Relaxed structures from a DFT study of C on Si's site near the interface of SiO2 on 4H-SiC(1-100)

They can include metastable forms and reference structures, such as a clean host or a free molecule. Learned potentials proposed many of the starting structures, and made any amorphous part.

A periodic cell (C81H4O69Si111, charge +1, net moment 1 μB), relaxed in r2SCAN:
265
Lattice="12.3112 0 0 0 10.0772 0 -0.1149 0.7693 25.09" pbc="T T T"
Si 7.621 5.148 0.165
Si 4.529 5.275 0.173
C 7.782 7.057 0.176
C 1.488 7.18 0.237
C 4.616 7.189 0.153
H 3.037 10.03 0.175
Si 10.743 5.125 0.34
Si 1.481 5.289 0.311
C 10.74 7.021 0.354
C 6.078 4.575 1.05
Si 6.095 2.689 1.139
Si 3.028 2.781 1.125
C 9.149 4.537 1.127
Si 3.057 7.764 1.134
Si 6.16 7.778 1.069
Si 12.294 2.648 1.158
Si 9.181 2.691 1.228
C 12.299 4.537 1.173
C 3.035 4.676 1.188
Si 9.212 7.774 1.216
Si 12.286 7.769 1.191
C 3.044 9.631 1.199
C 12.233 9.64 1.193
C 6.172 9.654 1.16
C 9.194 9.654 1.18
Si 1.499 0.196 2.045
Si 4.591 0.204 2.027
C 1.527 2.088 2.033
C 4.552 2.101 2.008
Si 7.662 0.191 2.097
Si 10.725 0.189 2.102
C 7.632 2.084 2.073
C 10.742 2.081 2.074
Si 3.042 5.249 2.949
Si 6.109 5.214 2.875
Si 9.175 5.208 2.916
Si 12.277 5.2 2.949
C 3.051 7.138 2.92
C 6.149 7.115 2.856
C 9.203 7.106 2.946
C 12.279 7.101 2.942
Si 1.509 2.706 3.819
Si 4.568 2.708 3.802
Si 7.647 2.704 3.835
Si 10.737 2.702 3.838
C 1.506 4.596 3.843
C 4.584 4.599 3.807
C 7.64 4.593 3.805
C 10.722 4.59 3.817
Si 1.51 7.747 3.829
Si 7.657 7.737 3.824
Si 10.745 7.734 3.846
Si 4.598 7.753 3.791
C 1.497 9.634 3.823
C 4.593 9.64 3.807
C 7.665 9.623 3.851
C 10.732 9.621 3.857
Si 3.043 0.183 4.705
Si 6.118 0.186 4.718
Si 9.198 0.182 4.743
Si 12.276 0.184 4.729
C 3.04 2.079 4.703
C 6.107 2.079 4.698
C 9.195 2.078 4.721
C 12.277 2.08 4.713
Si 1.497 5.224 5.619
Si 4.582 5.224 5.587
Si 7.649 5.223 5.593
Si 10.727 5.223 5.6
C 1.503 7.118 5.61
C 4.592 7.121 5.575
C 7.66 7.115 5.595
C 10.736 7.113 5.613
Si 3.034 2.702 6.476
Si 6.114 2.701 6.47
Si 9.2 2.703 6.497
Si 12.267 2.703 6.488
C 3.045 4.593 6.497
C 6.109 4.589 6.476
C 9.194 4.592 6.486
C 12.259 4.592 6.5
Si 3.051 7.739 6.488
Si 6.123 7.742 6.484
Si 9.198 7.742 6.501
Si 12.271 7.74 6.508
C 3.04 9.627 6.484
C 6.122 9.63 6.489
C 9.203 9.629 6.51
C 12.273 9.627 6.503
C 4.577 2.074 7.338
C 1.487 2.074 7.361
C 7.655 2.077 7.36
C 10.74 2.084 7.401
Si 1.5 10.258 7.384
Si 4.577 10.256 7.369
Si 7.661 10.261 7.383
Si 10.741 10.262 7.404
Si 3.044 5.218 8.286
Si 6.106 5.22 8.251
Si 9.194 5.226 8.268
Si 12.249 5.221 8.286
C 3.054 7.112 8.272
C 6.132 7.113 8.253
C 9.199 7.118 8.276
C 12.262 7.114 8.29
Si 1.473 2.686 9.131
Si 4.577 2.698 9.094
Si 7.652 2.705 9.129
C 1.482 4.576 9.147
C 7.644 4.592 9.108
C 4.584 9.611 9.137
Si 10.74 2.71 9.191
C 4.586 4.587 9.191
C 10.711 4.601 9.217
Si 1.504 7.739 9.154
Si 4.61 7.728 9.158
Si 7.663 7.746 9.164
Si 10.72 7.743 9.194
C 1.494 9.624 9.165
C 7.668 9.631 9.156
C 10.745 9.632 9.181
C 3.034 2.038 9.929
C 6.099 2.064 9.963
C 9.185 2.077 10.03
Si 3.049 10.202 10.043
Si 6.116 10.259 10.012
C -0.028 2.088 10.113
Si -0.035 10.262 10.092
Si 9.207 10.269 10.058
Si 1.454 5.232 10.902
Si 7.632 5.236 10.855
C 1.499 7.115 10.919
C 4.658 7.107 10.943
C 7.667 7.133 10.948
Si 4.632 5.221 11.014
Si 10.701 5.253 11.027
C 10.702 7.144 11.006
Si 3.004 2.702 11.621
Si 6.044 2.677 11.709
Si 9.201 2.682 11.8
C 2.987 4.627 11.801
C 9.098 4.56 11.8
Si 3.087 7.605 11.808
Si -0.032 7.759 11.812
C 3.065 9.517 11.841
C 6.12 9.679 11.783
C 9.211 9.689 11.846
Si -0.03 2.743 11.929
C 6.196 4.543 11.86
C 12.249 4.633 11.903
Si 6.161 7.802 11.852
Si 9.166 7.813 11.885
C -0.032 9.619 11.884
C 4.49 2.107 12.585
C 7.585 2.112 12.642
C 1.595 2.033 12.666
C 10.719 2.077 12.728
Si 1.551 10.202 12.704
Si 4.572 10.287 12.687
Si 7.64 10.323 12.687
Si 10.754 10.28 12.805
O 8.675 4.936 13.171
O 3.254 6.641 13.178
C 2.934 5.259 13.252
O -0.002 7.091 13.309
Si 7.118 4.446 13.526
O 6.382 7.496 13.478
O 8.972 7.555 13.516
Si 0.196 5.489 13.555
H 10.659 2.474 13.752
O 7.311 2.827 13.88
O 1.737 5.163 13.944
O 2.107 2.489 13.969
Si 3.72 2.907 14.07
O 3.863 4.571 14.054
H 4.626 9.861 14.102
O 1.684 9.703 14.231
O 7.613 9.721 14.202
Si 7.659 8.091 14.349
O 10.829 9.803 14.369
O 6.519 5.074 14.845
O 11.587 5.076 14.808
O 4.305 2.332 15.428
O 2.824 7.749 15.71
Si 1.764 8.985 15.672
O 7.668 7.814 15.938
Si 11.208 9.412 15.905
O 0.243 8.499 15.988
Si 11.431 4.712 16.376
Si 6.146 5.189 16.411
O 11.084 3.132 16.462
O 5.136 6.45 16.515
O 9.966 8.708 16.628
O 2.292 10.108 16.73
O 11.57 0.641 16.767
Si 4.006 7.547 16.82
Si 4.249 2.924 16.928
O 2.998 3.928 17.093
O 5.538 3.857 17.101
O 7.556 5.268 17.133
O 10.216 5.505 17.07
O 4.641 9.051 17.071
O 0.516 4.972 17.177
Si 8.517 8.358 17.248
Si 11.758 2.051 17.459
O 0.996 2.448 17.711
Si 3.605 10.176 17.691
O 4.196 1.598 17.857
Si 1.588 3.953 17.855
Si 8.872 5.544 17.975
O 7.769 9.636 17.964
O 3.245 7.15 18.204
O 8.697 7.141 18.343
O 11.082 2.136 18.918
O 8.927 4.372 19.115
O 3.213 9.641 19.174
O 1.869 4.334 19.395
Si 3.336 8.06 19.544
Si 8.021 10.218 19.49
O 9.595 9.807 19.615
O 7.898 1.801 19.756
O 4.812 7.803 20.147
Si 8.58 3.259 20.279
O 11.693 8.165 20.343
Si 11.303 2.169 20.521
O 2.087 7.665 20.469
O 7.021 9.334 20.477
Si 10.681 9.39 20.731
Si 1.23 4.344 20.874
O 11.547 0.651 21.05
O 0.215 3.094 21.015
O 9.919 2.799 21.073
O 0.421 5.749 21.052
Si 0.619 7.359 21.06
Si 6.112 8.085 21.056
O 6.938 6.691 21.226
O 7.794 4.19 21.397
O 9.686 8.991 21.942
O 2.452 4.138 21.951
Si 7.798 5.646 22.131
O 9.241 6.427 22.337
O 5.51 8.345 22.534
O 0.602 7.899 22.578
Si 9.373 7.891 23.038
O 2.938 8.951 23.115
Si 2.748 4.502 23.492
Si 1.405 8.79 23.638
Si 4.478 8.927 23.606
O 7.314 5.464 23.689
O 0.772 10.305 23.69
O 4.956 10.495 23.744
O 4.097 5.416 23.757
O 7.643 0.892 23.859
O 10.493 0.868 23.891
O 1.46 5.417 23.906
O 8.011 8.25 23.912
H 10.687 5.485 24.018
O 10.623 8.139 24.062
Si 11.983 1.04 24.56
Si 6.167 1.117 24.551
Si 9.067 1.206 24.594
O 2.861 3.257 24.572
O 5.959 2.726 24.749
O -0.096 2.658 24.767
O 9.074 2.826 24.815

A periodic cell (C81H4O69Si111, charge +2), relaxed in r2SCAN:
265
Lattice="12.3112 0 0 0 10.0772 0 -0.1149 0.7693 25.09" pbc="T T T"
C 4.621 7.189 0.15
Si 7.619 5.141 0.153
Si 4.529 5.274 0.166
C 7.796 7.051 0.159
C 1.488 7.18 0.234
H 3.038 10.031 0.171
Si 10.74 5.116 0.33
Si 1.482 5.289 0.304
C 10.738 7.014 0.341
C 6.079 4.576 1.048
Si 6.095 2.689 1.135
Si 3.028 2.783 1.118
C 9.149 4.537 1.125
Si 3.057 7.766 1.133
Si 6.156 7.783 1.074
Si 12.294 2.649 1.152
Si 9.18 2.689 1.225
C 12.299 4.539 1.17
C 3.037 4.678 1.186
Si 9.211 7.786 1.222
Si 12.289 7.775 1.19
C 3.046 9.633 1.195
C 12.233 9.643 1.189
C 6.174 9.656 1.157
C 9.195 9.657 1.176
Si 1.499 0.198 2.042
Si 4.591 0.207 2.024
C 1.528 2.091 2.031
C 4.553 2.103 2.006
Si 7.661 0.195 2.096
Si 10.726 0.193 2.1
C 7.632 2.086 2.072
C 10.742 2.084 2.072
Si 6.108 5.216 2.871
Si 9.174 5.209 2.911
Si 12.276 5.201 2.944
Si 3.042 5.251 2.945
C 3.052 7.14 2.918
C 6.151 7.117 2.856
C 9.203 7.108 2.942
C 12.277 7.102 2.939
Si 1.508 2.708 3.815
Si 4.568 2.711 3.799
Si 7.647 2.706 3.833
Si 10.736 2.704 3.835
C 1.506 4.598 3.841
C 4.584 4.602 3.806
C 7.64 4.596 3.804
C 10.722 4.593 3.816
Si 7.655 7.742 3.827
Si 10.746 7.739 3.848
Si 1.51 7.751 3.829
Si 4.596 7.756 3.791
C 1.497 9.637 3.821
C 4.595 9.642 3.805
C 7.667 9.625 3.85
C 10.732 9.623 3.855
Si 3.043 0.187 4.704
Si 6.117 0.19 4.718
Si 9.199 0.185 4.743
Si 12.277 0.187 4.729
C 3.04 2.082 4.702
C 6.107 2.082 4.698
C 9.196 2.081 4.72
C 12.277 2.083 4.712
Si 1.497 5.227 5.616
Si 4.582 5.227 5.585
Si 7.649 5.226 5.591
Si 10.726 5.226 5.597
C 1.503 7.121 5.608
C 4.593 7.124 5.574
C 7.661 7.118 5.596
C 10.736 7.116 5.612
Si 3.033 2.705 6.474
Si 6.114 2.705 6.468
Si 9.199 2.706 6.495
Si 12.267 2.706 6.485
C 3.045 4.595 6.496
C 6.11 4.592 6.477
C 9.194 4.595 6.486
C 12.259 4.595 6.5
Si 3.051 7.742 6.488
Si 6.122 7.746 6.485
Si 9.198 7.745 6.502
Si 12.271 7.743 6.509
C 3.041 9.63 6.483
C 6.123 9.633 6.489
C 9.204 9.632 6.51
C 12.274 9.63 6.503
C 4.577 2.078 7.339
C 1.488 2.076 7.36
C 7.656 2.081 7.36
C 10.741 2.087 7.401
Si 1.5 10.26 7.385
Si 4.577 10.259 7.37
Si 7.661 10.265 7.384
Si 10.741 10.265 7.406
Si 6.106 5.225 8.25
Si 3.044 5.222 8.284
Si 9.194 5.23 8.267
Si 12.249 5.225 8.283
C 3.054 7.115 8.273
C 6.132 7.116 8.254
C 9.199 7.121 8.277
C 12.262 7.116 8.29
Si 1.472 2.69 9.129
Si 4.575 2.702 9.093
Si 7.652 2.709 9.128
C 1.482 4.578 9.148
C 7.646 4.595 9.112
C 4.585 9.614 9.138
Si 10.741 2.713 9.188
C 4.587 4.59 9.192
C 10.711 4.602 9.218
Si 1.504 7.741 9.156
Si 4.609 7.731 9.16
Si 7.663 7.749 9.166
Si 10.72 7.745 9.196
C 1.494 9.626 9.165
C 7.669 9.634 9.157
C 10.746 9.633 9.183
C 3.033 2.041 9.932
C 6.101 2.067 9.966
C 9.186 2.078 10.031
Si 3.048 10.205 10.046
Si 6.116 10.262 10.016
C -0.027 2.089 10.115
Si -0.035 10.263 10.096
Si 9.207 10.269 10.061
Si 1.452 5.235 10.902
Si 7.632 5.244 10.856
C 1.497 7.117 10.92
C 4.658 7.113 10.946
C 7.667 7.137 10.949
Si 4.63 5.226 11.014
Si 10.703 5.256 11.025
C 10.701 7.144 11.007
Si 3.004 2.709 11.621
Si 6.04 2.684 11.707
Si 9.208 2.684 11.795
C 2.987 4.63 11.802
C 9.094 4.559 11.809
Si 3.083 7.607 11.814
Si -0.034 7.758 11.817
C 3.065 9.521 11.843
C 6.12 9.684 11.787
C 9.212 9.69 11.848
Si -0.033 2.746 11.926
C 6.199 4.546 11.863
C 12.249 4.632 11.906
Si 6.161 7.804 11.858
Si 9.164 7.813 11.891
C -0.032 9.618 11.886
C 4.49 2.112 12.587
C 1.602 2.031 12.679
C 7.584 2.111 12.656
C 10.719 2.072 12.734
Si 1.547 10.196 12.716
Si 4.571 10.29 12.694
Si 7.642 10.319 12.698
Si 10.754 10.274 12.816
O 8.679 4.933 13.176
O 3.249 6.644 13.181
C 2.932 5.262 13.255
O -0.002 7.089 13.31
Si 7.117 4.455 13.533
O 6.382 7.492 13.48
O 8.97 7.551 13.517
Si 0.193 5.489 13.564
H 10.661 2.474 13.756
O 7.325 2.827 13.875
O 1.735 5.159 13.944
O 2.108 2.484 13.972
Si 3.723 2.914 14.079
O 3.863 4.575 14.053
H 4.624 9.867 14.109
O 1.686 9.692 14.236
O 7.613 9.716 14.208
Si 7.658 8.085 14.359
O 10.829 9.795 14.373
O 11.581 5.07 14.807
O 6.514 5.065 14.853
O 4.315 2.335 15.428
O 2.823 7.74 15.716
Si 1.763 8.976 15.683
O 7.666 7.805 15.943
Si 11.207 9.406 15.914
O 0.241 8.491 15.99
Si 11.428 4.708 16.38
Si 6.145 5.186 16.425
O 11.082 3.128 16.46
O 5.135 6.445 16.519
O 9.961 8.7 16.627
O 2.29 10.103 16.733
O 11.568 0.637 16.768
Si 4.005 7.54 16.828
Si 4.251 2.92 16.936
O 2.997 3.922 17.086
O 5.539 3.852 17.111
O 7.56 5.264 17.132
O 10.217 5.504 17.071
O 4.638 9.045 17.075
O 0.518 4.969 17.17
Si 8.515 8.351 17.255
Si 11.756 2.047 17.46
O 0.994 2.444 17.708
Si 3.603 10.169 17.696
O 4.195 1.592 17.857
Si 1.588 3.948 17.852
Si 8.875 5.54 17.979
O 7.765 9.63 17.963
O 3.243 7.143 18.212
O 8.696 7.136 18.349
O 11.079 2.135 18.918
O 8.93 4.367 19.117
O 3.209 9.637 19.179
O 1.868 4.332 19.391
Si 8.02 10.215 19.486
Si 3.333 8.056 19.55
O 9.596 9.803 19.609
O 7.898 1.796 19.753
O 4.809 7.802 20.156
Si 8.581 3.25 20.276
O 11.693 8.159 20.339
Si 11.303 2.167 20.52
O 2.087 7.662 20.48
O 7.025 9.331 20.477
Si 10.685 9.388 20.72
Si 1.228 4.341 20.869
O 11.549 0.647 21.047
O 0.214 3.091 21.016
O 9.918 2.792 21.076
O 0.419 5.745 21.054
Si 0.616 7.354 21.058
Si 6.115 8.083 21.053
O 6.941 6.689 21.224
O 7.791 4.179 21.395
O 2.453 4.135 21.945
O 9.691 8.987 21.936
Si 7.794 5.635 22.121
O 9.24 6.416 22.338
O 5.524 8.344 22.539
O 0.59 7.897 22.581
Si 9.372 7.882 23.018
O 2.941 8.942 23.112
Si 2.749 4.5 23.483
Si 1.407 8.789 23.628
Si 4.482 8.927 23.598
O 7.31 5.458 23.683
O 0.777 10.305 23.688
O 4.953 10.496 23.743
O 4.097 5.415 23.754
O 7.643 0.89 23.856
O 10.494 0.866 23.888
O 1.462 5.415 23.903
O 8.02 8.253 23.916
H 10.687 5.477 24.009
O 10.607 8.143 24.067
Si 6.166 1.119 24.543
Si 11.986 1.042 24.552
Si 9.068 1.208 24.585
O 2.862 3.257 24.569
O 5.961 2.727 24.747
O -0.096 2.66 24.764
O 9.073 2.827 24.812

A periodic cell (C81H4O69Si111, charge +2), relaxed in r2SCAN:
265
Lattice="12.3112 0 0 0 10.0772 0 -0.1149 0.7693 25.09" pbc="T T T"
Si 7.623 5.159 0.172
Si 4.532 5.279 0.174
C 7.775 7.065 0.188
C 1.491 7.182 0.24
C 4.613 7.192 0.158
H 3.038 10.029 0.176
Si 10.747 5.134 0.34
Si 1.482 5.292 0.31
C 10.742 7.028 0.36
Si 6.098 2.692 1.138
Si 3.03 2.783 1.123
C 9.153 4.54 1.132
C 6.08 4.577 1.055
Si 3.058 7.764 1.133
Si 6.163 7.778 1.064
Si 9.184 2.694 1.227
Si 12.296 2.651 1.157
C 12.301 4.538 1.175
C 3.037 4.677 1.188
Si 9.214 7.771 1.21
Si 12.286 7.767 1.187
C 3.045 9.631 1.201
C 12.234 9.641 1.194
C 6.172 9.656 1.162
C 9.195 9.655 1.18
Si 1.5 0.196 2.041
Si 4.594 0.204 2.023
C 1.529 2.088 2.034
C 4.554 2.101 2.009
Si 7.665 0.192 2.093
Si 10.725 0.189 2.098
C 7.635 2.086 2.074
C 10.744 2.081 2.075
Si 3.045 5.25 2.947
Si 6.112 5.216 2.873
Si 9.179 5.211 2.914
Si 12.28 5.201 2.945
C 3.053 7.137 2.924
C 6.15 7.116 2.859
C 9.205 7.107 2.95
C 12.281 7.101 2.945
Si 1.51 2.705 3.814
Si 4.572 2.707 3.797
Si 7.652 2.703 3.831
Si 10.738 2.701 3.834
C 1.508 4.594 3.843
C 4.586 4.598 3.808
C 7.643 4.593 3.81
C 10.726 4.589 3.821
Si 1.512 7.747 3.825
Si 7.66 7.737 3.819
Si 10.746 7.734 3.841
Si 4.602 7.752 3.786
C 1.498 9.633 3.825
C 4.595 9.638 3.808
C 7.668 9.622 3.853
C 10.733 9.62 3.858
Si 3.046 0.18 4.698
Si 6.122 0.184 4.711
Si 9.201 0.181 4.738
Si 12.278 0.182 4.722
C 3.042 2.076 4.701
C 6.112 2.077 4.696
C 9.198 2.078 4.724
C 12.278 2.078 4.712
Si 1.499 5.223 5.612
Si 4.587 5.224 5.58
Si 7.66 5.224 5.589
Si 10.727 5.224 5.597
C 1.506 7.116 5.614
C 4.595 7.119 5.579
C 7.663 7.114 5.601
C 10.739 7.112 5.616
Si 3.037 2.697 6.467
Si 6.123 2.697 6.46
Si 9.203 2.702 6.494
Si 12.264 2.7 6.481
C 3.047 4.589 6.491
C 6.114 4.585 6.474
C 9.2 4.592 6.494
C 12.263 4.588 6.503
Si 3.055 7.736 6.481
Si 6.127 7.741 6.481
Si 9.201 7.742 6.499
Si 12.273 7.739 6.502
C 3.042 9.622 6.484
C 6.127 9.626 6.49
C 9.206 9.629 6.513
C 12.273 9.624 6.503
C 4.583 2.065 7.325
C 1.487 2.067 7.351
C 7.659 2.076 7.363
C 10.742 2.085 7.404
Si 4.583 10.246 7.357
Si 1.5 10.25 7.372
Si 7.665 10.26 7.379
Si 10.743 10.263 7.4
Si 6.133 5.223 8.236
Si 3.049 5.215 8.269
Si 9.201 5.227 8.272
Si 12.236 5.223 8.28
C 3.056 7.106 8.28
C 6.137 7.108 8.264
C 9.202 7.119 8.283
C 12.261 7.11 8.296
Si 1.47 2.674 9.113
Si 4.59 2.682 9.071
Si 7.659 2.702 9.127
C 1.484 4.566 9.128
C 7.654 4.592 9.115
Si 1.503 7.731 9.143
C 4.593 9.594 9.135
Si 10.738 2.709 9.188
C 4.594 4.575 9.156
C 10.72 4.603 9.235
Si 4.613 7.717 9.157
Si 7.669 7.749 9.166
Si 10.72 7.748 9.193
C 1.487 9.611 9.162
C 7.671 9.631 9.16
C 10.747 9.635 9.185
C 3.04 1.986 9.869
C 6.099 2.061 9.963
C 9.188 2.08 10.036
Si 3.052 10.175 10.009
Si 6.121 10.255 10.009
C -0.026 2.095 10.109
Si -0.036 10.266 10.087
Si 9.208 10.273 10.057
Si 1.456 5.233 10.903
Si 7.652 5.239 10.859
C 1.504 7.112 10.936
Si 4.685 5.215 10.997
Si 10.708 5.263 11.041
C 4.648 7.099 10.984
C 7.668 7.138 10.957
C 10.706 7.152 11.016
C 3.047 4.472 11.431
Si 3.02 2.626 11.554
Si 6.064 2.677 11.705
Si 9.201 2.686 11.808
C 9.116 4.567 11.814
Si 3.073 7.66 11.772
Si -0.041 7.782 11.809
C 3.066 9.539 11.84
C 6.118 9.687 11.789
C 9.213 9.696 11.848
Si -0.031 2.739 11.921
C 6.212 4.541 11.858
Si 6.172 7.811 11.868
Si 9.164 7.823 11.895
C -0.028 9.634 11.888
C -0.025 4.644 11.955
C 1.593 2.053 12.633
C 4.486 2.135 12.588
C 7.592 2.117 12.636
C 10.727 2.088 12.731
Si 1.548 10.219 12.71
Si 4.583 10.297 12.698
Si 7.644 10.333 12.685
Si 10.749 10.289 12.81
O 8.675 4.946 13.186
O 3.176 6.72 13.273
O -0.003 7.128 13.321
Si 7.128 4.435 13.538
O 6.377 7.51 13.495
O 8.968 7.567 13.525
Si 0.11 5.54 13.597
H 10.668 2.483 13.755
C 2.87 5.585 13.784
O 2.068 2.605 13.925
O 7.295 2.824 13.889
Si 3.679 2.938 14.041
O 3.792 4.701 14.015
H 4.617 9.881 14.115
O 1.689 5.308 14.181
O 1.707 9.737 14.24
O 7.61 9.739 14.202
Si 7.66 8.113 14.363
O 10.825 9.804 14.369
O 6.447 5.058 14.826
O 11.517 5.105 14.83
O 4.29 2.456 15.409
O 2.83 7.774 15.713
Si 1.761 9.016 15.687
O 7.663 7.841 15.948
Si 11.199 9.427 15.912
O 0.243 8.516 15.979
Si 11.398 4.733 16.414
Si 6.148 5.22 16.409
O 11.062 3.154 16.477
O 5.127 6.481 16.486
O 9.963 8.721 16.642
O 11.576 0.665 16.748
O 2.288 10.131 16.744
Si 4.02 7.592 16.836
Si 4.236 2.988 16.939
O 5.527 3.91 17.132
O 2.979 3.992 17.069
O 7.581 5.293 17.072
O 10.215 5.542 17.121
O 4.645 9.099 17.06
O 0.509 5.003 17.159
Si 8.507 8.384 17.267
Si 11.755 2.067 17.462
O 0.997 2.478 17.679
Si 3.606 10.211 17.701
O 4.179 1.645 17.829
Si 1.575 3.984 17.855
Si 8.849 5.568 17.995
O 7.762 9.664 17.971
O 3.254 7.194 18.207
O 8.659 7.161 18.357
O 11.097 2.143 18.922
O 8.877 4.385 19.115
O 3.233 9.678 19.183
O 1.864 4.347 19.391
Si 8.016 10.234 19.507
Si 3.34 8.093 19.562
O 9.592 9.822 19.618
O 7.887 1.815 19.77
O 4.815 7.823 20.151
Si 8.562 3.272 20.295
O 11.687 8.182 20.345
Si 11.302 2.183 20.531
O 2.077 7.698 20.459
O 7.019 9.345 20.484
Si 10.673 9.403 20.743
Si 1.23 4.359 20.88
O 0.215 3.11 21.015
O 0.426 5.767 21.04
O 11.538 0.667 21.06
O 9.918 2.825 21.064
Si 0.614 7.378 21.061
Si 6.116 8.094 21.069
O 6.937 6.697 21.226
O 7.786 4.199 21.413
O 2.457 4.15 21.947
O 9.674 9 21.945
Si 7.796 5.659 22.143
O 9.239 6.437 22.343
O 5.508 8.346 22.543
O 0.604 7.904 22.58
Si 9.371 7.901 23.049
O 2.938 8.953 23.115
Si 2.753 4.506 23.492
Si 1.407 8.794 23.642
Si 4.476 8.931 23.613
O 7.31 5.473 23.698
O 0.775 10.309 23.691
O 4.955 10.499 23.747
O 4.101 5.419 23.759
O 7.643 0.897 23.859
O 10.494 0.872 23.891
O 1.462 5.418 23.905
O 8.005 8.254 23.914
H 10.687 5.488 24.02
O 10.63 8.145 24.059
Si 11.984 1.042 24.56
Si 6.168 1.12 24.551
Si 9.068 1.208 24.594
O 2.863 3.259 24.571
O -0.094 2.66 24.769
O 5.961 2.729 24.75
O 9.076 2.829 24.816
